Computed values

At the transition-state theory on ωB97M-V//r²SCAN+rVV10 level, the reaction W(CO)6 → WC6O6* (in which the surface's Si-N bond parts) on amorphous Si3N4 with surface densities of 4.3 NH2 and 4.3 NH per nm² (1.16 nm² slab cell, gas phase at 10 Pa) (remark: r2SCAN+rVV10 missed its lab check on sticking probabilities; its edge-sharing tetrahedra may be unusually reactive; one patch of a glass that a learned potential made; the product can fall back, so it assumes a further step that takes 1 s; the slab has a lower form) shows a log10 of the net rate per site in s⁻¹ at 150 °C, ignoring competing reactions of -12.0, a log10 of the net rate per site in s⁻¹ at 250 °C, ignoring competing reactions of -10.0, a log10 of the net rate per site in s⁻¹ at 350 °C, ignoring competing reactions of -8.8 and a log10 of the net rate per site in s⁻¹ at 450 °C, ignoring competing reactions of -8.8.
At the transition-state theory on HSE06-D3(BJ)//r²SCAN+rVV10 level, the reaction O-H* + HfCl4 → O-HfCl3* + HCl at a full inhibitor layer of aniline (bound by aniline + OH* → C6H6N* + H2O; 3.6 per nm²) on wurtzite CoO(0001) with 5.7 bridging OH per nm² (a model of cobalt's native oxide) (1.40 nm² cell, gas at 10 Pa) (remark: not checked against measurements; a higher saddle may lie on the way; from a constrained structure, not a true saddle; the rate leaves out the wait in a deeper state, so may be far too fast; with estimated vibrations) shows a log10 of the net rate per site in s⁻¹ at 150 °C, ignoring competing reactions of 2.0, a log10 of the net rate per site in s⁻¹ at 250 °C, ignoring competing reactions of 3.8 and a log10 of the net rate per site in s⁻¹ at 350 °C, ignoring competing reactions of 4.1.
At the transition-state theory on r²SCAN+rVV10 level, the reaction Hf(NMe2)4 → Hf(NMe2)3* + NMe2* (Hf(NMe2)4 = tetrakis(dimethylamido)hafnium) at a full inhibitor layer of butanal (bound by butanal → C4H7O* + ½ H2; 5.9 per nm²) on clean molybdenum (110) surface (1.54 nm² slab cell, gas phase at 10 Pa) (remark: not checked against measurements; from a constrained structure, not a true saddle; the final products' energy is unknown; with estimated vibrations) shows a log10 of the net rate per site in s⁻¹ at 150 °C, ignoring competing reactions of -66.7, a log10 of the net rate per site in s⁻¹ at 250 °C, ignoring competing reactions of -55.2 and a log10 of the net rate per site in s⁻¹ at 350 °C, ignoring competing reactions of -47.3.
According to transition-state theory on optB88-vdW//r²SCAN+rVV10, the reaction PhSH → SPh* + H* (by S-H scission, opening one of the surface's Si-O bonds; PhSH = benzenethiol) on methylated amorphous SiO2 with 2.8 Si-CH3/nm² and 1.4 OH/nm² (model of SiOCH) (1.45 nm² slab cell, gas phase at 10 Pa) (remark: r2SCAN+rVV10 missed its lab check on sticking probabilities; one patch of a glass that a learned potential made; the saddle may be that of another motion; the slab may have a lower form; with estimated vibrations) has a log10 of the net rate per site in s⁻¹ at 150 °C, ignoring competing reactions of -16.8, a log10 of the net rate per site in s⁻¹ at 250 °C, ignoring competing reactions of -13.8, a log10 of the net rate per site in s⁻¹ at 350 °C, ignoring competing reactions of -11.8 and a log10 of the net rate per site in s⁻¹ at 450 °C, ignoring competing reactions of -10.3.
According to transition-state theory on r²SCAN+rVV10, the reaction [C6H17N2Si]* + Ta(NMe2)5 → NMe2* + [C6H17N2Si]Ta(NMe2)4* (Ta(NMe2)5 = pentakis(dimethylamido)tantalum) at a full inhibitor layer of bis(dimethylamino)dimethylsilane (bound by SiMe2(NMe2)2 → SiC6H17N2* + ½ H2; 1.9 per nm²) on clean ruthenium (0001) surface (1.57 nm² slab cell, gas phase at 10 Pa) (remark: not checked against measurements; from a constrained structure, not a true saddle; the final products' energy is unknown; with estimated vibrations) has a log10 of the net rate per site in s⁻¹ at 150 °C, ignoring competing reactions of -37.6, a log10 of the net rate per site in s⁻¹ at 250 °C, ignoring competing reactions of -31.7 and a log10 of the net rate per site in s⁻¹ at 350 °C, ignoring competing reactions of -27.7.
At the transition-state theory on r²SCAN+rVV10 level, the reaction [C2H3O2]* + Ru(EtCp)(dmpd) → dmpd* + [C2H3O2]Ru(EtCp)* (Ru(EtCp)(dmpd) = (2,4-dimethylpentadienyl)(ethylcyclopentadienyl)ruthenium) at a full inhibitor layer of acetic acid (bound by AcOH → C2H3O2* + ½ H2; 5.6 per nm²) on clean TiN(100) (1.78 nm² slab cell, gas phase at 10 Pa) (remark: not checked against measurements; from a constrained structure, not a true saddle; its electronic state is in doubt; the final products' energy is unknown; with estimated vibrations) shows a log10 of the net rate per site in s⁻¹ at 150 °C, ignoring competing reactions of -61.7, a log10 of the net rate per site in s⁻¹ at 250 °C, ignoring competing reactions of -50.2 and a log10 of the net rate per site in s⁻¹ at 350 °C, ignoring competing reactions of -42.4.
At the transition-state theory on rev-vdW-DF2//r²SCAN+rVV10 level, the reaction [C4H9S]* + Si2Cl6 → Cl* + [C4H9S]Si(SiCl3)Cl2 at a full inhibitor layer of butanethiol (bound by BuSH → C4H9S* + ½ H2; 6.1 per nm²) on clean copper (111) surface (1.48 nm² slab cell, gas phase at 10 Pa) (remark: not checked against measurements; a surface atom is drawn up, over an unknown barrier; an inhibitor lifts off the surface, over an unknown barrier; from a constrained structure, not a true saddle; the final products' energy is unknown; with estimated vibrations) shows a log10 of the net rate per site in s⁻¹ at 250 °C, ignoring competing reactions of -26.0, a log10 of the net rate per site in s⁻¹ at 400 °C, ignoring competing reactions of -20.2 and a log10 of the net rate per site in s⁻¹ at 550 °C, ignoring competing reactions of -16.5.
According to transition-state theory on r²SCAN+rVV10, the reaction [C8H20NSi]* + HfCp(NMe2)3 → NMe2* + [C8H20NSi]Hf(C5H5)(NMe2)2* (HfCp(NMe2)3 = (cyclopentadienyl)tris(dimethylamido)hafnium) at a full inhibitor layer of butyl(dimethylamino)dimethylsilane (bound by SiMe2(nBu)(NMe2) → SiC8H20N* + ½ H2; 2.0 per nm²) on bare W(110) (1.48 nm² cell, gas at 10 Pa) (remark: not checked against measurements; a structure isn't fully relaxed; from a constrained structure, not a true saddle; the final products' energy is unknown; with estimated vibrations) has a log10 of the net rate per site in s⁻¹ at 150 °C, ignoring competing reactions of -48.3, a log10 of the net rate per site in s⁻¹ at 250 °C, ignoring competing reactions of -40.4 and a log10 of the net rate per site in s⁻¹ at 350 °C, ignoring competing reactions of -35.1.
According to transition-state theory on r²SCAN+rVV10, the reaction Hf(NMe2)4 → HfC8H24N4(H)* (in which the surface's O-H bond parts, with what it took from the surface in brackets; Hf(NMe2)4 = tetrakis(dimethylamido)hafnium) at a full inhibitor layer of butanethiol (bound by BuSH + OH* → C4H9S* + H2O; 3.3 per nm²) on amorphous HfO2 with 6.7 OH/nm² (1.19 nm² slab cell, gas phase at 10 Pa) (remark: not checked against measurements; one patch of a glass that a learned potential made; the product can fall back, so it assumes a further step that takes 1 s; with estimated vibrations) has a log10 of the net rate per site in s⁻¹ at 150 °C, ignoring competing reactions of -2.2, a log10 of the net rate per site in s⁻¹ at 250 °C, ignoring competing reactions of -5.7 and a log10 of the net rate per site in s⁻¹ at 350 °C, ignoring competing reactions of -8.2.
At the transition-state theory on HSE06-D3(BJ)//r²SCAN+rVV10 level, the reaction [C4H12NSi]H* + Hf(NMe2)4 → [C4H12NSi]Hf(NMe2)3* + HNMe2 (Hf(NMe2)4 = tetrakis(dimethylamido)hafnium) at a full inhibitor layer of bis(dimethylamino)dimethylsilane (bound by SiMe2(NMe2)2 + 2 H* → SiC4H13N* + C2H7N; 2.0 per nm²) on model native oxide of W: a-WO3, 4.1 OH nm⁻² (1.46 nm² slab cell, gas phase at 10 Pa) (remark: not checked against measurements; a structure isn't fully relaxed; from a constrained structure, not a true saddle; one patch of a glass that a learned potential made; other bonds change too; the reference layer relaxed to a lower form; with estimated vibrations) shows a log10 of the net rate per site in s⁻¹ at 150 °C, ignoring competing reactions of -17.2, a log10 of the net rate per site in s⁻¹ at 250 °C, ignoring competing reactions of -15.0 and a log10 of the net rate per site in s⁻¹ at 350 °C, ignoring competing reactions of -13.5.
According to transition-state theory on ωB97M-V//r²SCAN+rVV10, the reaction Si-H* + Hf(MeCp)2Me2 → Si-Hf(MeCp)2Me* + CH4 (Hf(MeCp)2Me2 = dimethylbis(methylcyclopentadienyl)hafnium) on silicon (100) surface, 2×1 dimer reconstruction, with one hydrogen atom on each dimer atom (1.18 nm² slab cell, gas phase at 10 Pa) (remark: r2SCAN+rVV10 missed its lab check on sticking probabilities; crowded by its periodic images) has a log10 of the net rate per site in s⁻¹ at 150 °C, ignoring competing reactions of -9.0, a log10 of the net rate per site in s⁻¹ at 250 °C, ignoring competing reactions of -7.6, a log10 of the net rate per site in s⁻¹ at 350 °C, ignoring competing reactions of -6.7 and a log10 of the net rate per site in s⁻¹ at 450 °C, ignoring competing reactions of -6.0.
According to transition-state theory on rev-vdW-DF2//r²SCAN+rVV10, the reaction MoCl5 → MoCl4* + Cl* at a full inhibitor layer of acetic acid (bound by AcOH + OH* → C2H3O2* + H2O; 5.4 per nm²), less one molecule per cell, on amorphous Al2O3 with 7.2 OH/nm² (1.11 nm² slab cell, gas phase at 10 Pa) (remark: not checked against measurements; a structure isn't fully relaxed; from a constrained structure, not a true saddle; one patch of a glass that a learned potential made; the product can fall back, so it assumes a further step that takes 1 s; the reference layer relaxed to a lower form; the slab has a lower form; with estimated vibrations) has a log10 of the net rate per site in s⁻¹ at 250 °C, ignoring competing reactions of -29.0, a log10 of the net rate per site in s⁻¹ at 400 °C, ignoring competing reactions of -25.6 and a log10 of the net rate per site in s⁻¹ at 550 °C, ignoring competing reactions of -23.5.
At the transition-state theory on rev-vdW-DF2//r²SCAN+rVV10 level, the reaction Ru(tmm)(CO)3 → Ru(tmm)(CO)2* + CO* (Ru(tmm)(CO)3 = tricarbonyl(trimethylenemethane)ruthenium) at a full inhibitor layer of acetic acid (bound by AcOH → C2H3O2* + H*; 3.2 per nm²), less one molecule per cell, on clean (001) surface of C54-type TiSi2 (1.57 nm² slab cell, gas phase at 10 Pa) (remark: not checked against measurements; a spectator ligand has slipped on or left its metal; from a constrained structure, not a true saddle; its electronic state is in doubt; the product can fall back, so it assumes a further step that takes 1 s; the slab has a lower form; with estimated vibrations) shows a log10 of the net rate per site in s⁻¹ at 150 °C, ignoring competing reactions of -12.9, a log10 of the net rate per site in s⁻¹ at 250 °C, ignoring competing reactions of -13.3 and a log10 of the net rate per site in s⁻¹ at 350 °C, ignoring competing reactions of -13.6.
According to transition-state theory on r²SCAN+rVV10, the reaction O-H* + Ti(NMe2)4 → O-Ti(NMe2)3* + HNMe2 (Ti(NMe2)4 = tetrakis(dimethylamido)titanium) at a full inhibitor layer of aniline (bound by aniline + OH* → C6H6N* + H2O; 2.7 per nm²) on amorphous TiO2 with 4.1 OH per nm² (1.46 nm² cell, gas at 10 Pa) (remark: not checked against measurements; a surface atom is drawn up, over an unknown barrier; one patch of a glass that a learned potential made; the top may be a constrained point on the way into the layer; with estimated vibrations) has a log10 of the net rate per site in s⁻¹ at 150 °C, ignoring competing reactions of 1.3, a log10 of the net rate per site in s⁻¹ at 250 °C, ignoring competing reactions of -0.2 and a log10 of the net rate per site in s⁻¹ at 350 °C, ignoring competing reactions of -1.3.